DFT results

| Crystal | Symmetry | Theory | Distance to the convex hull [meV per atom] | Atomization energy per atom [eV/atom] | Calculated density [g/cc] |
|---|---|---|---|---|---|
| RbBaSiO3(OH) | #4 | DFT-r2SCAN | 26 | 5.20 | 4.14 |